HfPtSi4 (Amm2) by RPBE (remark: doubtful: it includes the strain energy of another functional's geometry) -> ΔEf -0.18 eV per atom
Zn5S3Se2 (Cm) by LDA -> ΔEf -0.83 eV per atom